Relaxed structures from a DFT study of a neutral C atom on As's site in clean AlAs(001)-c(4×4)β

They can include metastable forms and reference structures, such as a clean host or a free molecule. Learned potentials proposed many of the starting structures, and made any amorphous part.

A slab (Al48As61CH12, net moment 1 μB), relaxed in r2SCAN+rVV10 with the first 28 atoms held:
122
Lattice="11.331 0 0 0 11.331 0 0 0 32.5" pbc="T T F"
H 3.426 0.594 6
H 9.092 0.594 6
H 5.072 2.239 6
H 10.737 2.239 6
H 0.594 3.426 6
H 6.259 3.426 6
H 3.426 6.259 6
H 9.092 6.259 6
H 5.072 7.904 6
H 10.737 7.904 6
H 0.594 9.092 6
H 6.259 9.092 6
As 4.249 1.416 6.994
As 9.915 1.416 6.994
As 1.416 4.249 6.994
As 7.082 4.249 6.994
As 4.249 7.082 6.994
As 9.915 7.082 6.994
As 1.416 9.915 6.994
As 7.082 9.915 6.994
Al 0 0 8.41
Al 5.665 0 8.41
Al 2.833 2.833 8.41
Al 8.498 2.833 8.41
Al 0 5.665 8.41
Al 5.665 5.665 8.41
Al 2.833 8.498 8.41
Al 8.498 8.498 8.41
As 1.43 1.381 9.825
As 7.095 1.382 9.83
As 4.214 4.262 9.831
As 9.88 4.262 9.824
As 1.43 7.047 9.83
As 7.095 7.047 9.823
As 4.214 9.928 9.824
As 9.88 9.928 9.831
Al 5.637 2.804 11.22
Al 11.301 2.805 11.211
Al 5.637 8.47 11.208
Al 11.303 8.469 11.22
Al 2.772 5.605 11.281
Al 8.438 5.606 11.269
Al 2.773 11.27 11.271
Al 8.437 11.272 11.281
As 4.214 1.376 12.643
As 9.882 1.39 12.643
As 9.876 7.043 12.641
As 4.223 7.052 12.64
As 1.355 4.192 12.681
As 7.031 4.201 12.68
As 1.369 9.86 12.682
As 7.022 9.854 12.68
Al 2.79 2.776 14.073
Al 8.467 2.797 14.08
Al 5.624 5.638 14.079
Al 11.271 5.624 14.08
Al 8.455 8.442 14.076
Al 2.811 8.453 14.08
Al 5.61 11.284 14.08
Al 11.287 11.301 14.072
As 1.375 1.369 15.504
As 7.041 1.373 15.471
As 4.204 4.21 15.469
As 9.866 4.212 15.523
As 1.379 7.035 15.472
As 7.044 7.038 15.519
As 4.207 9.871 15.523
As 9.868 9.874 15.468
Al 5.612 2.783 16.876
Al 11.29 2.784 16.932
Al 2.778 5.607 16.883
Al 5.634 8.457 16.947
Al 11.302 8.469 16.872
Al 2.779 11.285 16.939
Al 8.464 11.297 16.879
Al 8.452 5.63 16.954
As 9.877 1.335 18.332
As 4.199 1.403 18.324
As 1.401 4.196 18.33
As 7.016 4.164 18.321
As 4.167 7.018 18.316
As 9.923 7.069 18.322
As 1.332 9.875 18.337
As 7.067 9.921 18.327
Al 5.631 0.005 19.732
Al 8.443 2.744 19.726
Al 5.546 5.548 19.707
Al 0.003 5.633 19.732
Al 2.746 8.441 19.726
Al 8.558 8.556 19.713
Al 2.768 2.766 19.794
Al 11.289 11.291 19.815
As 7.057 7.056 20.87
As 9.945 4.125 21.049
As 4.124 9.946 21.049
As 1.365 1.364 21.232
As 7.028 1.39 21.232
As 1.391 7.027 21.232
As 4.164 4.164 21.264
As 9.909 9.91 21.336
Al 8.468 5.619 22.193
Al 5.62 8.469 22.192
Al 8.523 0.127 22.726
Al 5.504 2.657 22.707
Al 11.279 2.808 22.657
Al 2.657 5.504 22.708
Al 0.128 8.523 22.726
Al 2.807 11.278 22.658
As 6.967 4.53 23.785
As 4.531 6.967 23.784
As 9.717 6.955 23.789
As 6.955 9.717 23.79
As 4.123 1.296 24.226
As 9.853 1.557 24.226
As 1.296 4.123 24.227
As 1.557 9.853 24.227
C 6.299 6.299 24.341
As 7.594 7.593 25.056
As 8.787 3.504 25.284
As 10.683 5.236 25.285
As 3.504 8.786 25.283
As 5.236 10.684 25.285

A slab (Al48As61CH12, net moment 1 μB), relaxed in r2SCAN+rVV10 with the first 28 atoms held:
122
Lattice="11.331 0 0 0 11.331 0 0 0 32.5" pbc="T T F"
H 3.426 0.594 6
H 9.092 0.594 6
H 5.072 2.239 6
H 10.737 2.239 6
H 0.594 3.426 6
H 6.259 3.426 6
H 3.426 6.259 6
H 9.092 6.259 6
H 5.072 7.904 6
H 10.737 7.904 6
H 0.594 9.092 6
H 6.259 9.092 6
As 4.249 1.416 6.994
As 9.915 1.416 6.994
As 1.416 4.249 6.994
As 7.082 4.249 6.994
As 4.249 7.082 6.994
As 9.915 7.082 6.994
As 1.416 9.915 6.994
As 7.082 9.915 6.994
Al 0 0 8.41
Al 5.665 0 8.41
Al 2.833 2.833 8.41
Al 8.498 2.833 8.41
Al 0 5.665 8.41
Al 5.665 5.665 8.41
Al 2.833 8.498 8.41
Al 8.498 8.498 8.41
As 1.429 1.382 9.826
As 7.095 1.381 9.828
As 4.214 4.262 9.832
As 9.88 4.262 9.823
As 1.43 7.046 9.829
As 7.095 7.047 9.824
As 4.214 9.928 9.823
As 9.88 9.928 9.832
Al 5.639 2.802 11.22
Al 11.301 2.805 11.211
Al 5.636 8.47 11.209
Al 11.304 8.468 11.22
Al 2.771 5.606 11.281
Al 8.439 5.605 11.268
Al 2.773 11.269 11.271
Al 8.437 11.273 11.281
As 4.215 1.375 12.642
As 9.88 1.392 12.643
As 9.877 7.042 12.64
As 4.219 7.053 12.641
As 1.353 4.193 12.683
As 7.035 4.197 12.679
As 1.369 9.86 12.681
As 7.02 9.856 12.68
Al 2.792 2.776 14.07
Al 8.47 2.798 14.087
Al 5.624 5.634 14.071
Al 11.269 5.624 14.084
Al 8.457 8.443 14.072
Al 2.807 8.454 14.084
Al 5.609 11.284 14.084
Al 11.287 11.302 14.068
As 1.376 1.369 15.498
As 7.04 1.373 15.476
As 4.207 4.207 15.465
As 9.869 4.214 15.536
As 1.374 7.036 15.477
As 7.043 7.036 15.504
As 4.204 9.872 15.529
As 9.87 9.875 15.465
Al 5.609 2.783 16.881
Al 11.306 2.784 16.937
Al 2.783 5.606 16.878
Al 5.634 8.442 16.938
Al 11.297 8.472 16.877
Al 2.773 11.29 16.942
Al 8.466 11.295 16.878
Al 8.444 5.638 16.952
As 9.884 1.334 18.325
As 4.189 1.408 18.331
As 1.426 4.193 18.336
As 7.004 4.179 18.321
As 4.168 7.01 18.316
As 9.904 7.083 18.325
As 1.336 9.871 18.344
As 7.068 9.901 18.313
Al 8.458 2.768 19.699
Al 5.522 5.535 19.729
Al 0.004 5.639 19.699
Al 2.759 8.438 19.73
Al 8.542 8.561 19.74
Al 5.616 11.302 19.7
Al 2.796 2.783 19.833
Al 11.286 11.286 19.815
As 7.015 7.06 20.891
As 9.963 4.147 21.022
As 7.026 1.371 21.14
As 4.14 9.929 21.07
As 1.369 1.358 21.224
As 1.381 7.023 21.206
As 4.187 4.17 21.354
As 9.899 9.927 21.358
Al 8.462 5.644 22.163
Al 5.611 8.447 22.261
Al 11.297 2.807 22.638
Al 8.502 0.203 22.694
Al 5.574 2.574 22.698
Al 2.574 5.504 22.738
Al 0.146 8.522 22.709
Al 2.802 11.275 22.655
As 7.256 4.246 23.751
As 9.724 6.965 23.766
As 4.356 7.051 23.807
As 6.972 9.765 23.781
As 4.14 1.285 24.217
As 9.682 1.786 24.235
As 1.482 9.918 24.219
C 8.998 3.613 24.349
As 1.24 4.097 24.269
As 10.296 4.904 25.104
As 6.21 6.105 25.22
As 7.953 7.955 25.201
As 3.412 8.832 25.303
As 5.225 10.678 25.297

A slab (Al48As61CH12, net moment 1 μB), relaxed in r2SCAN+rVV10 with the first 28 atoms held:
122
Lattice="11.331 0 0 0 11.331 0 0 0 32.5" pbc="T T F"
H 3.426 0.594 6
H 9.092 0.594 6
H 5.072 2.239 6
H 10.737 2.239 6
H 0.594 3.426 6
H 6.259 3.426 6
H 3.426 6.259 6
H 9.092 6.259 6
H 5.072 7.904 6
H 10.737 7.904 6
H 0.594 9.092 6
H 6.259 9.092 6
As 4.249 1.416 6.994
As 9.915 1.416 6.994
As 1.416 4.249 6.994
As 7.082 4.249 6.994
As 4.249 7.082 6.994
As 9.915 7.082 6.994
As 1.416 9.915 6.994
As 7.082 9.915 6.994
Al 0 0 8.41
Al 5.665 0 8.41
Al 2.833 2.833 8.41
Al 8.498 2.833 8.41
Al 0 5.665 8.41
Al 5.665 5.665 8.41
Al 2.833 8.498 8.41
Al 8.498 8.498 8.41
As 1.43 1.381 9.826
As 7.095 1.382 9.829
As 4.215 4.262 9.831
As 9.879 4.263 9.824
As 1.429 7.047 9.829
As 7.095 7.046 9.824
As 4.214 9.928 9.823
As 9.88 9.928 9.831
Al 5.64 2.805 11.221
Al 11.301 2.805 11.21
Al 5.636 8.47 11.207
Al 11.304 8.469 11.221
Al 2.771 5.606 11.279
Al 8.436 5.603 11.271
Al 2.773 11.269 11.273
Al 8.437 11.272 11.279
As 4.216 1.377 12.64
As 9.881 1.39 12.642
As 9.877 7.042 12.639
As 4.219 7.053 12.639
As 1.354 4.193 12.679
As 7.032 4.199 12.688
As 1.368 9.86 12.685
As 7.022 9.855 12.677
Al 2.792 2.778 14.067
Al 8.472 2.792 14.088
Al 5.618 5.64 14.079
Al 11.27 5.623 14.08
Al 8.456 8.441 14.071
Al 2.81 8.452 14.084
Al 5.613 11.286 14.078
Al 11.285 11.303 14.072
As 1.378 1.374 15.497
As 7.043 1.366 15.479
As 4.197 4.211 15.47
As 9.873 4.21 15.529
As 1.376 7.032 15.475
As 7.04 7.043 15.51
As 4.21 9.875 15.522
As 9.866 9.872 15.466
Al 5.613 2.787 16.873
Al 11.314 2.792 16.939
Al 2.769 5.602 16.893
Al 8.439 5.626 16.942
Al 5.64 8.465 16.945
Al 11.295 8.465 16.872
Al 2.78 11.292 16.93
Al 8.463 11.284 16.889
As 9.892 1.333 18.313
As 4.194 1.411 18.32
As 7.006 4.17 18.318
As 4.174 7.019 18.301
As 9.902 7.065 18.306
As 1.34 9.874 18.324
As 1.41 4.198 18.372
As 7.068 9.91 18.355
Al 5.624 0.026 19.728
Al 8.468 2.753 19.696
Al 5.534 5.559 19.713
Al 11.283 5.629 19.735
Al 2.75 8.433 19.704
Al 8.543 8.512 19.74
Al 2.815 2.777 19.833
Al 11.297 11.29 19.794
As 7.068 6.992 20.926
As 4.153 9.922 21.041
As 9.893 4.148 21.07
As 1.355 1.383 21.222
As 7.034 1.414 21.203
As 1.36 7.039 21.181
As 4.205 4.186 21.327
As 9.915 9.903 21.302
Al 5.613 8.403 22.206
Al 8.295 5.448 22.351
Al 11.212 2.79 22.647
Al 2.748 11.231 22.585
Al 8.543 0.144 22.661
Al 5.972 3.087 22.713
Al 2.575 5.519 22.677
Al 0.136 8.532 22.693
C 7.171 4.429 23.615
As 9.733 6.928 23.692
As 4.367 6.989 23.724
As 7.043 9.653 23.735
As 4.532 1.148 23.808
As 9.768 1.558 24.214
As 1.232 4.121 24.194
As 1.522 9.906 24.236
As 6.292 5.752 24.895
As 8.485 3.566 24.962
As 7.923 7.772 25.143
As 10.548 5.172 25.214
As 3.487 8.78 25.248
As 5.303 10.62 25.206

A slab (Al48As61CH12, net moment 1 μB), relaxed in r2SCAN+rVV10 with the first 28 atoms held:
122
Lattice="11.331 0 0 0 11.331 0 0 0 32.5" pbc="T T F"
H 3.426 0.594 6
H 9.092 0.594 6
H 5.072 2.239 6
H 10.737 2.239 6
H 0.594 3.426 6
H 6.259 3.426 6
H 3.426 6.259 6
H 9.092 6.259 6
H 5.072 7.904 6
H 10.737 7.904 6
H 0.594 9.092 6
H 6.259 9.092 6
As 4.249 1.416 6.994
As 9.915 1.416 6.994
As 1.416 4.249 6.994
As 7.082 4.249 6.994
As 4.249 7.082 6.994
As 9.915 7.082 6.994
As 1.416 9.915 6.994
As 7.082 9.915 6.994
Al 0 0 8.41
Al 5.665 0 8.41
Al 2.833 2.833 8.41
Al 8.498 2.833 8.41
Al 0 5.665 8.41
Al 5.665 5.665 8.41
Al 2.833 8.498 8.41
Al 8.498 8.498 8.41
As 1.43 1.382 9.826
As 7.095 1.381 9.829
As 4.214 4.261 9.831
As 9.88 4.263 9.824
As 1.429 7.047 9.829
As 7.095 7.047 9.824
As 4.214 9.928 9.823
As 9.88 9.928 9.831
Al 5.637 2.801 11.22
Al 11.301 2.805 11.211
Al 5.637 8.47 11.208
Al 11.304 8.469 11.22
Al 2.771 5.606 11.28
Al 8.438 5.605 11.27
Al 2.774 11.27 11.272
Al 8.438 11.272 11.28
As 4.216 1.374 12.646
As 9.882 1.39 12.642
As 9.877 7.044 12.641
As 4.219 7.054 12.639
As 1.354 4.193 12.681
As 7.031 4.197 12.679
As 1.369 9.861 12.681
As 7.022 9.856 12.679
Al 2.791 2.777 14.071
Al 8.467 2.793 14.082
Al 5.62 5.634 14.072
Al 11.271 5.625 14.083
Al 8.456 8.444 14.073
Al 2.808 8.456 14.081
Al 5.614 11.282 14.087
Al 11.289 11.303 14.071
As 1.376 1.373 15.503
As 7.045 1.37 15.481
As 4.201 4.21 15.469
As 9.864 4.212 15.524
As 1.377 7.039 15.475
As 7.041 7.034 15.504
As 4.209 9.867 15.529
As 9.87 9.876 15.466
Al 5.613 2.786 16.877
Al 11.294 2.789 16.932
Al 2.777 5.609 16.885
Al 8.441 5.63 16.944
Al 5.632 8.436 16.943
Al 11.297 8.471 16.876
Al 2.786 11.296 16.936
Al 8.472 11.293 16.889
As 9.885 1.343 18.337
As 4.201 1.414 18.329
As 1.392 4.214 18.335
As 7.007 4.177 18.324
As 4.18 6.991 18.33
As 9.903 7.067 18.315
As 1.344 9.877 18.326
As 7.071 9.891 18.315
Al 8.447 2.767 19.717
Al 11.304 5.64 19.735
Al 2.755 8.435 19.709
Al 8.539 8.528 19.727
Al 5.639 11.312 19.702
Al 2.779 2.803 19.795
Al 5.535 5.517 19.757
Al 11.316 11.302 19.806
As 7.04 7.03 20.933
As 4.137 9.934 21.028
As 9.922 4.147 21.078
As 1.392 1.394 21.214
As 7.038 1.374 21.176
As 1.367 7.05 21.204
As 4.164 4.139 21.35
As 9.915 9.91 21.289
Al 5.62 8.477 22.229
Al 8.411 5.582 22.28
Al 2.884 0.028 22.639
Al 11.282 2.802 22.643
Al 8.561 0.15 22.662
Al 5.407 2.418 22.699
Al 2.601 5.547 22.701
Al 0.149 8.585 22.693
C 4.468 0.867 23.504
As 7.002 9.786 23.749
As 7.009 4.259 23.79
As 9.734 6.989 23.771
As 4.302 7.148 23.772
As 9.942 1.465 24.205
As 1.269 4.151 24.214
As 1.476 10.048 24.181
As 5.085 11.047 24.877
As 6.097 6.148 25.198
As 7.918 7.959 25.205
As 3.444 9.02 25.214
As 8.83 3.388 25.278
As 10.659 5.228 25.286

A slab (Al48As61CH12, net moment 0.6 μB), relaxed in r2SCAN+rVV10 with the first 28 atoms held:
122
Lattice="11.331 0 0 0 11.331 0 0 0 32.5" pbc="T T F"
H 3.426 0.594 6
H 9.092 0.594 6
H 5.072 2.239 6
H 10.737 2.239 6
H 0.594 3.426 6
H 6.259 3.426 6
H 3.426 6.259 6
H 9.092 6.259 6
H 5.072 7.904 6
H 10.737 7.904 6
H 0.594 9.092 6
H 6.259 9.092 6
As 4.249 1.416 6.994
As 9.915 1.416 6.994
As 1.416 4.249 6.994
As 7.082 4.249 6.994
As 4.249 7.082 6.994
As 9.915 7.082 6.994
As 1.416 9.915 6.994
As 7.082 9.915 6.994
Al 0 0 8.41
Al 5.665 0 8.41
Al 2.833 2.833 8.41
Al 8.498 2.833 8.41
Al 0 5.665 8.41
Al 5.665 5.665 8.41
Al 2.833 8.498 8.41
Al 8.498 8.498 8.41
As 1.429 1.384 9.823
As 7.095 1.383 9.82
As 4.216 4.262 9.823
As 9.882 4.262 9.819
As 1.429 7.048 9.82
As 7.094 7.049 9.825
As 4.215 9.928 9.819
As 9.881 9.927 9.823
Al 5.642 2.806 11.217
Al 11.303 2.808 11.216
Al 5.635 8.475 11.217
Al 11.305 8.469 11.218
Al 2.777 5.612 11.275
Al 8.445 5.607 11.275
Al 2.778 11.274 11.273
Al 8.44 11.275 11.275
As 4.222 1.383 12.635
As 9.88 1.389 12.635
As 9.888 7.045 12.639
As 4.214 7.057 12.639
As 1.362 4.201 12.672
As 7.037 4.194 12.675
As 1.368 9.86 12.672
As 7.024 9.867 12.676
Al 2.8 2.787 14.066
Al 8.466 2.782 14.089
Al 5.628 5.641 14.068
Al 11.29 5.632 14.09
Al 8.457 8.444 14.068
Al 2.795 8.453 14.09
Al 5.619 11.303 14.09
Al 11.285 11.298 14.066
As 1.38 1.374 15.473
As 7.045 1.375 15.51
As 4.212 4.218 15.461
As 9.874 4.21 15.499
As 1.379 7.04 15.51
As 7.045 7.04 15.491
As 4.205 9.88 15.499
As 9.868 9.873 15.461
Al 5.622 2.827 16.904
Al 11.303 2.785 16.904
Al 2.822 5.619 16.911
Al 8.457 5.623 16.926
Al 5.627 8.461 16.919
Al 11.261 8.466 16.905
Al 2.782 11.299 16.911
Al 8.462 11.258 16.911
As 9.884 1.348 18.299
As 4.203 1.407 18.299
As 1.406 4.201 18.304
As 7.009 4.244 18.343
As 4.247 7.011 18.338
As 9.839 7.075 18.337
As 7.073 9.838 18.342
As 1.346 9.881 18.304
Al 8.456 2.786 19.671
Al 11.296 5.63 19.67
Al 2.786 8.453 19.671
Al 5.631 11.3 19.671
Al 2.82 2.818 19.762
Al 11.265 11.266 19.763
Al 5.819 5.82 19.859
Al 8.264 8.263 19.858
C 7.042 7.042 20.863
As 9.854 4.231 21.04
As 4.231 9.854 21.038
As 1.376 1.378 21.145
As 7.044 1.376 21.115
As 1.378 7.039 21.114
As 4.251 4.251 21.197
As 9.833 9.834 21.196
Al 8.215 5.867 21.921
Al 5.869 8.216 21.922
Al 11.258 2.832 22.541
Al 2.833 11.264 22.536
Al 8.537 0.097 22.582
Al 5.551 2.657 22.58
Al 2.654 5.545 22.583
Al 0.092 8.529 22.576
As 7.106 4.398 23.581
As 9.683 6.976 23.581
As 4.4 7.101 23.58
As 6.982 9.684 23.581
As 4.182 1.267 24.079
As 9.909 1.487 24.077
As 1.269 4.175 24.084
As 1.495 9.899 24.063
As 8.819 3.44 25.094
As 10.643 5.265 25.095
As 6.13 6.127 25.078
As 7.957 7.955 25.079
As 3.444 8.817 25.089
As 5.269 10.642 25.093

A slab (Al48As61CH12, net moment 1 μB), relaxed in r2SCAN+rVV10 with the first 28 atoms held:
122
Lattice="11.331 0 0 0 11.331 0 0 0 32.5" pbc="T T F"
H 3.426 0.594 6
H 9.092 0.594 6
H 5.072 2.239 6
H 10.737 2.239 6
H 0.594 3.426 6
H 6.259 3.426 6
H 3.426 6.259 6
H 9.092 6.259 6
H 5.072 7.904 6
H 10.737 7.904 6
H 0.594 9.092 6
H 6.259 9.092 6
As 4.249 1.416 6.994
As 9.915 1.416 6.994
As 1.416 4.249 6.994
As 7.082 4.249 6.994
As 4.249 7.082 6.994
As 9.915 7.082 6.994
As 1.416 9.915 6.994
As 7.082 9.915 6.994
Al 0 0 8.41
Al 5.665 0 8.41
Al 2.833 2.833 8.41
Al 8.498 2.833 8.41
Al 0 5.665 8.41
Al 5.665 5.665 8.41
Al 2.833 8.498 8.41
Al 8.498 8.498 8.41
As 1.429 1.383 9.822
As 7.096 1.382 9.826
As 4.215 4.261 9.833
As 9.881 4.262 9.819
As 1.43 7.048 9.826
As 7.094 7.048 9.82
As 4.215 9.928 9.819
As 9.881 9.927 9.83
Al 5.642 2.801 11.225
Al 11.303 2.807 11.21
Al 5.636 8.47 11.207
Al 11.306 8.469 11.222
Al 2.771 5.611 11.284
Al 8.44 5.606 11.266
Al 2.776 11.273 11.269
Al 8.439 11.275 11.281
As 4.218 1.371 12.642
As 9.884 1.394 12.639
As 9.878 7.041 12.636
As 4.22 7.061 12.641
As 1.35 4.196 12.679
As 7.04 4.199 12.679
As 1.374 9.863 12.677
As 7.02 9.856 12.673
Al 2.797 2.784 14.064
Al 8.48 2.799 14.09
Al 5.622 5.635 14.069
Al 11.262 5.622 14.089
Al 8.453 8.439 14.065
Al 2.813 8.466 14.09
Al 5.609 11.275 14.089
Al 11.293 11.306 14.066
As 9.868 9.874 15.447
As 1.383 1.377 15.488
As 7.041 1.374 15.463
As 4.207 4.212 15.458
As 1.38 7.035 15.463
As 7.041 7.035 15.499
As 9.867 4.215 15.553
As 4.211 9.871 15.553
Al 0.004 2.795 16.944
Al 5.62 2.787 16.874
Al 2.783 5.615 16.881
Al 11.294 8.466 16.852
Al 8.462 11.289 16.859
Al 2.792 -0.001 16.951
Al 8.409 5.626 16.967
Al 5.63 8.412 16.961
As 9.876 1.346 18.286
As 4.188 1.472 18.349
As 4.205 6.943 18.35
As 9.906 7.064 18.297
As 1.345 9.873 18.291
As 7.062 9.903 18.303
As 1.471 4.185 18.355
As 6.942 4.203 18.354
Al 5.63 0.02 19.672
Al 8.426 2.764 19.654
Al 0.018 5.631 19.671
Al 2.765 8.422 19.653
Al 8.515 8.513 19.695
Al 11.307 11.308 19.734
Al 5.311 5.312 19.907
Al 3.011 3.008 19.951
As 6.972 6.971 20.827
As 9.937 4.14 20.996
As 4.14 9.936 20.995
As 1.428 1.428 21.07
As 6.98 1.451 21.149
C 4.171 4.171 21.145
As 1.453 6.978 21.149
As 9.911 9.911 21.249
Al 8.461 5.639 22.16
Al 5.64 8.46 22.159
Al 5.31 2.944 22.266
Al 2.94 5.304 22.269
Al 11.279 2.729 22.516
Al 2.724 11.274 22.514
Al 8.514 0.177 22.601
Al 0.177 8.512 22.6
As 7.048 4.351 23.648
As 4.352 7.046 23.646
As 9.785 6.992 23.688
As 6.997 9.782 23.688
As 4.155 1.36 23.875
As 1.371 4.146 23.886
As 9.945 1.447 24.123
As 1.447 9.94 24.126
As 8.874 3.414 25.109
As 10.799 5.177 25.084
As 6.17 6.169 25.099
As 7.983 7.98 25.124
As 3.416 8.869 25.108
As 5.18 10.794 25.082

A slab (Al48As61CH12, net moment 1 μB), relaxed in r2SCAN+rVV10 with the first 28 atoms held:
122
Lattice="11.331 0 0 0 11.331 0 0 0 32.5" pbc="T T F"
H 3.426 0.594 6
H 9.092 0.594 6
H 5.072 2.239 6
H 10.737 2.239 6
H 0.594 3.426 6
H 6.259 3.426 6
H 3.426 6.259 6
H 9.092 6.259 6
H 5.072 7.904 6
H 10.737 7.904 6
H 0.594 9.092 6
H 6.259 9.092 6
As 4.249 1.416 6.994
As 9.915 1.416 6.994
As 1.416 4.249 6.994
As 7.082 4.249 6.994
As 4.249 7.082 6.994
As 9.915 7.082 6.994
As 1.416 9.915 6.994
As 7.082 9.915 6.994
Al 0 0 8.41
Al 5.665 0 8.41
Al 2.833 2.833 8.41
Al 8.498 2.833 8.41
Al 0 5.665 8.41
Al 5.665 5.665 8.41
Al 2.833 8.498 8.41
Al 8.498 8.498 8.41
As 1.43 1.381 9.826
As 7.096 1.382 9.828
As 4.214 4.261 9.83
As 9.879 4.263 9.83
As 1.429 7.046 9.829
As 7.095 7.046 9.824
As 4.214 9.928 9.827
As 9.88 9.927 9.83
Al 5.639 2.804 11.216
Al 11.305 2.803 11.213
Al 5.638 8.468 11.208
Al 11.302 8.467 11.216
Al 2.769 5.603 11.276
Al 8.435 5.608 11.275
Al 2.772 11.271 11.273
Al 8.439 11.272 11.276
As 4.216 1.38 12.642
As 9.885 1.383 12.642
As 4.217 7.049 12.636
As 9.875 7.051 12.646
As 1.361 4.19 12.684
As 7.025 4.2 12.684
As 1.364 9.858 12.681
As 7.025 9.856 12.676
Al 2.804 2.782 14.079
Al 8.473 2.795 14.073
Al 5.607 5.633 14.08
Al 11.268 5.62 14.075
Al 2.804 8.448 14.073
Al 8.459 8.456 14.082
Al 5.614 11.286 14.073
Al 11.284 11.292 14.077
As 1.382 1.367 15.49
As 7.046 1.372 15.467
As 4.201 4.213 15.506
As 9.868 4.208 15.515
As 1.375 7.031 15.469
As 7.037 7.039 15.496
As 4.208 9.867 15.507
As 9.865 9.883 15.502
Al 8.464 0 16.909
Al 5.653 2.791 16.889
Al 11.307 2.78 16.919
Al 2.745 5.608 16.911
Al 8.434 5.628 16.928
Al 5.628 8.447 16.922
Al 11.291 8.438 16.884
Al 2.785 11.282 16.915
As 4.21 1.405 18.299
As 7.071 4.153 18.347
As 4.175 7.013 18.31
As 9.915 7.01 18.321
As 1.339 9.868 18.309
As 7.062 9.9 18.31
As 9.865 1.407 18.354
As 1.343 4.213 18.363
Al 5.646 0.008 19.692
Al 2.775 2.776 19.744
Al 5.565 5.534 19.683
Al 2.732 8.424 19.7
Al 8.526 8.491 19.671
Al 11.293 11.312 19.739
Al 8.71 3.015 19.85
Al 11.074 5.415 19.837
C 9.881 4.229 20.909
As 7.097 6.965 20.915
As 4.124 9.954 21.036
As 7.118 1.457 21.107
As 1.309 6.962 21.11
As 1.306 1.435 21.157
As 9.927 9.865 21.233
As 4.182 4.153 21.257
Al 8.693 5.395 21.949
Al 11.083 3.175 22.098
Al 5.611 8.408 22.151
Al 8.438 11.311 22.546
Al 2.742 -0.001 22.599
Al 5.549 2.576 22.629
Al 2.592 5.514 22.607
Al 0.154 8.496 22.625
As 7.143 4.331 23.593
As 9.751 6.9 23.605
As 9.761 1.754 23.665
As 4.305 7.076 23.704
As 6.941 9.691 23.726
As 1.142 4.046 23.943
As 1.444 9.928 24.144
As 4.138 1.281 24.167
As 6.16 6.08 25.063
As 7.986 7.866 25.069
As 8.837 3.423 25.167
As 10.693 5.223 25.161
As 3.375 8.839 25.219
As 5.206 10.667 25.231

A slab (Al48As61CH12, net moment 1 μB), relaxed in r2SCAN+rVV10 with the first 28 atoms held:
122
Lattice="11.331 0 0 0 11.331 0 0 0 32.5" pbc="T T F"
H 3.426 0.594 6
H 9.092 0.594 6
H 5.072 2.239 6
H 10.737 2.239 6
H 0.594 3.426 6
H 6.259 3.426 6
H 3.426 6.259 6
H 9.092 6.259 6
H 5.072 7.904 6
H 10.737 7.904 6
H 0.594 9.092 6
H 6.259 9.092 6
As 4.249 1.416 6.994
As 9.915 1.416 6.994
As 1.416 4.249 6.994
As 7.082 4.249 6.994
As 4.249 7.082 6.994
As 9.915 7.082 6.994
As 1.416 9.915 6.994
As 7.082 9.915 6.994
Al 0 0 8.41
Al 5.665 0 8.41
Al 2.833 2.833 8.41
Al 8.498 2.833 8.41
Al 0 5.665 8.41
Al 5.665 5.665 8.41
Al 2.833 8.498 8.41
Al 8.498 8.498 8.41
As 1.429 1.383 9.82
As 7.095 1.382 9.831
As 4.215 4.262 9.827
As 9.881 4.262 9.819
As 1.429 7.048 9.828
As 7.095 7.048 9.818
As 4.215 9.928 9.82
As 9.881 9.928 9.827
Al 5.636 2.808 11.225
Al 11.302 2.804 11.21
Al 5.64 8.472 11.208
Al 11.304 8.472 11.222
Al 2.775 5.607 11.281
Al 8.439 5.607 11.266
Al 2.776 11.275 11.269
Al 8.443 11.272 11.284
As 4.209 1.381 12.643
As 9.891 1.388 12.642
As 9.874 7.044 12.636
As 4.225 7.055 12.635
As 1.356 4.191 12.675
As 7.032 4.207 12.678
As 1.371 9.867 12.676
As 7.026 9.851 12.677
Al 2.781 2.777 14.082
Al 8.466 2.792 14.074
Al 5.628 5.649 14.083
Al 11.268 5.621 14.073
Al 8.455 8.434 14.083
Al 2.814 8.46 14.073
Al 5.616 11.291 14.074
Al 11.301 11.306 14.082
As 1.38 1.372 15.533
As 7.043 1.374 15.464
As 4.205 4.214 15.457
As 9.865 4.209 15.51
As 1.378 7.038 15.451
As 7.043 7.04 15.538
As 4.213 9.877 15.509
As 9.871 9.875 15.457
Al 5.61 2.79 16.872
Al 11.261 2.783 16.947
Al 2.777 5.616 16.864
Al 11.302 8.465 16.856
Al 8.47 11.293 16.877
Al 8.442 5.593 16.96
Al 5.64 8.491 16.956
Al 2.825 11.296 16.956
As 9.813 1.367 18.347
As 7.029 4.116 18.343
As 1.405 4.202 18.305
As 4.177 7.024 18.292
As 9.906 7.061 18.289
As 1.347 9.873 18.305
As 7.049 9.967 18.347
As 4.276 1.382 18.352
Al 2.813 2.78 19.736
Al 5.538 5.523 19.667
Al 11.295 5.608 19.689
Al 2.779 8.464 19.696
Al 8.541 8.559 19.666
Al 11.267 11.291 19.733
Al 5.886 0.228 19.881
Al 8.214 2.537 19.872
As 7.041 7.04 20.855
C 7.055 1.379 21.041
As 9.871 4.071 20.959
As 4.217 10.015 20.961
As 1.361 1.382 21.128
As 4.242 4.107 21.246
As 1.375 7.032 21.162
As 9.838 9.967 21.246
Al 5.853 2.411 22.241
Al 8.479 5.612 22.154
Al 5.599 8.462 22.16
Al 8.285 0.389 22.255
Al 11.236 2.783 22.547
Al 2.772 11.269 22.517
Al 2.635 5.467 22.611
Al 0.093 8.58 22.605
As 7.108 4.273 23.634
As 7.01 9.789 23.625
As 9.772 6.978 23.691
As 4.309 7.069 23.685
As 4.366 1.231 23.866
As 9.76 1.428 23.962
As 1.274 4.082 24.113
As 1.468 9.953 24.115
As 8.847 3.383 25.14
As 6.143 6.097 25.058
As 7.94 7.958 25.06
As 5.241 10.663 25.102
As 10.699 5.203 25.185
As 3.383 8.844 25.169
